amorphous mixed oxide of indium, gallium and zinc in the atomic proportions 4:2:3, H atom (neighbours In at 1.81 Å (which has 5 O), Zn at 1.99 Å (4 O); nearest O at 2.52 and 2.71 Å; H at 2.16 Å) at an O vacancy holding two H (charge 0; as two H on metals; the missing O was bonded to 3 In and 1 Zn; nearest metals Zn at 2.1 Å, In at 2.2 Å, In at 2.3 Å, In at 2.5 Å and Zn at 3.1 Å); HSE06 on r²SCAN geometries (remark: such values missed their lab check, which had only other elements; a learned potential made the glass); ²H quadrupolar coupling constant (C_Q): 0.059 MHz; asymmetry parameter η of the electric field gradient tensor: 0.07
reaction Sc(acac)* → Sc* + acac* on Al/Sc-terminated Al3Sc(111), acac: acetylacetonate; r²SCAN+rVV10//rev-vdW-DF2 (remark: this method puts whole depositions too far uphill); ΔrE for separately adsorbed species: 1.44 eV
CO2 on the fully Si–CH3 terminated Si(111) surface, coverage 0.87 per nm², reacted: C2H3O2 (with CH3 from the surface, on Si); HSE06-D3//r²SCAN+rVV10 (remark: not checked against measurements; other products may be lower); adsorption energy with surface reaction, referenced to the gas-phase molecule (exothermic negative): -0.56 eV
gaseous SnMe3(CH2Ph)⁻, doublet, anion of: (benzyl)trimethyltin; ωB97X-D3(BJ) (remark: the ion is at best metastable); max. Hirshfeld spin population per Me ligand: 0.21; Hirshfeld spin population on the benzyl ligand: 0.32
Rh_Ti in TiSi2(111) (C54 phase, Si-terminated, site depth 1.0 Å), axes chosen so that a < b < c; rev-vdW-DF2 (remark: the clean surface is partly reconstructed); height of Rh relative to the top atomic plane of the clean surface: -1.22 angstrom; off-center displacement of Rh: 0.26 angstrom; closest rhodium–silicon contact distance: 2.41 angstrom; net charge on rhodium (Bader partitioning): -0.96 e; largest shift in a host atom's position: 0.22 angstrom
NH3-covered Al-terminated Al3Ti(110), simulation cell of 1.4 nm² in the surface plane; r²SCAN+rVV10//rev-vdW-DF2 (remark: not checked against measurements); average E_ads at 0.7 adsorbates/nm², negative for exothermic adsorption: -0.92 eV; average E_ads at 2.9 adsorbates/nm², negative for exothermic adsorption: -0.75 eV; average E_ads at 4.3 adsorbates/nm², negative for exothermic adsorption: -0.65 eV
sublimation Ru2(C5H4Me)2(CO)4(s) → Ru2(C5H4Me)2(CO)4(g), 2 formula units per primitive cell of the P21/c molecular crystal; r²SCAN+rVV10//rev-vdW-DF2 (remark: the same calculation in rev-vdW-DF2 missed its lab check on differences between like compounds); E_sub (no ZPE or thermal corrections): 141.1 kJ mol⁻¹; estimated sublimation enthalpy ΔH_sub at 298 K (static ΔE_sub − 2RT): 136.1 kJ mol⁻¹
TiO2 (rutile phase, 8-f.u. supercell, 1 Ti replaced with Sn), (110) film with the in-plane lattice parameters of SnO2, Cm symmetry, ideal rutile axes ordered a ≤ b, one domain, cell shape and volume fixed, 0 K; r²SCAN+rVV10 with PBEsol's Born charges and ε∞ (remark: this method missed its lab check; the cell is polar, so this may be a frozen ferroelectric's response; undoped rutile TiO2 comes out much too soft); smallest eigenvalue of the static dielectric tensor: 50.1; middle principal value of the diagonalised static permittivity tensor: 74.9; largest principal zero-frequency dielectric constant: 81.7
first intermediate in the aqueous cleavage of the Si-Si bond of Si(OH)2-Si on an edge of a ten-atom cage cut from silicon and capped with H, as on a (100) face (a cluster model of silicon) by HF, 3 further explicit waters, etchant at 1 mol/L, associative path; at this point: adduct; ωB97M-V/SMD//B3LYP-D4; Si–Si(leaving group) Wiberg bond index: 0.76; partial charge on the central Si from IAO population analysis: 1.24 e; IAO charge on the leaving Si: -0.11 e; WBI of the newly formed Si–F bond: 0.40
tetragonal Al3Zr, r²SCAN geometry; PBEsol + Boltzmann transport with a constant relaxation time (remark: the same calculation in r2SCAN missed its lab check on Hall coefficients for a constant mean free path; a component's sign depends on the scattering that is assumed); ordinary low-field Hall coefficient RH for B ∥ a at 295 K (negative for electrons): -5.21 ×10⁻¹⁰ m³/C; ordinary part of the weak-field Hall coefficient at 295 K for H//c (RH < 0 if electron-like): -1.03 ×10⁻¹⁰ m³/C; direction-averaged initial slope dρ_H/dB of the ordinary Hall resistivity at 295 K (negative if electron-like): -3.82 ×10⁻¹⁰ m³/C
dried amorphous SiO2 with 1.4 × 10¹⁴ free OH/cm² and strained, exposed surface Si, MoO2Cl2 adsorbed on a full inhibitor layer of butanethiol (bound by BuSH → C4H9S* + H*; 0.7 per nm²), 1.45 nm² surface unit cell, gas-phase pressure of 10 Pa; transition-state theory on rev-vdW-DF2//r²SCAN+rVV10 (remark: not checked against measurements; one patch of a glass that a learned potential made; the slab has a lower form; with estimated vibrations); log10(θ) at adsorption-desorption equilibrium for the intact molecule, 400 °C, reactions ignored: -9.4
amorphous Si3N4, surface groups: 4.3 NH2/nm² + 4.3 NH/nm², MoCl5 adsorbed on a full inhibitor layer of methanesulfonic acid (bound by MeSO3H + NH2* → CH3SO3* + NH3; 3.4 per nm²), lateral cell area: 1.16 nm²; rev-vdW-DF2//r²SCAN+rVV10 (remark: not checked against measurements; one patch of a glass that a learned potential made; the slab has a lower form); adsorption energy of the intact molecule, negative when bound: -0.66 eV
Ti impurity at the coincidence-matched Ru(0001)/Ta(110) (bcc) heterointerface, solute coverage 1 atom per 0.76 nm², 6:5 coincidence cell, 19.5° rotation, Ta strained 0.2% and -1.8%; r2SCAN meta-GGA (remark: not checked against measurements; an idealized interface, with no sites tried inside the Ta); ΔE_seg for the most stable segregation site, bulk Ru substitutional reference (negative = attractive): -0.23 eV
(11-20)-plane 180° domain wall of wz-Al0.667Yb0.333N, inversion domain boundary of armchair type, one random atomic arrangement on 240 sites, no configurational averaging; PBEsol on r²SCAN+rVV10 geometries (remark: not checked against measurements); domain wall formation energy (DWE): 213 mJ/m²
BaCu4As2 (R-3m, no. 166), r²SCAN geometry; HSE06 hybrid DFT; average Fermi velocity: 6.46 ×10⁵ m/s
hydroxylated α-Al2O3(0001) (15.3 bridging OH/nm²), band of the O-H stretch of hydrogen-bonded OH bonded to two Al (the higher in wavenumber of 2 such; 2 modes per cell) at the reacting site after the step O-H* + O-MoF5* → (O)2MoF4* + HF (earlier: MoF6 binds at O-H and loses F as HF), lateral cell size 1.4 nm²; DFT (PBEsol) (remark: such values missed their lab check in r2SCAN+rVV10; the product may have lower forms); intensity-weighted average harmonic wavenumber: 3458 cm-1